compound	symmetry	theory	mean Bader charge (La) [e]	mean Bader charge (Po) [e]	mean Bader charge (F) [e]
LaPoF	P6_3/mmc, hexagonal	r²SCAN	1.94	-1.09	-0.85